Simulation summary

amorphous SiO₂ with 4.1 OH/nm², reaction Ru(chd)(CO)3 → Ru(chd)(CO)2* + CO (Ru(chd)(CO)3 = tricarbonyl(1,3-cyclohexadiene)ruthenium) at a full inhibitor layer of (dimethylamino)trimethylsilane (bound by SiMe3(NMe2) + H* → SiC3H9* + C2H7N; 2.8 per nm²), less one molecule per cell,, 1.45 nm² periodic slab model; HSE06-D3(BJ)//r2SCAN+rVV10 (remark: not checked against measurements; one patch of a glass that a learned potential made; the slab has a lower form); TS energy relative to separated reactants 0.98 eV; ΔE‡ (from the adsorbed state) 1.71 eV; shift of the transition-state energy by the inhibitor, inhibited less uninhibited surface, each at its best site 0.18 eV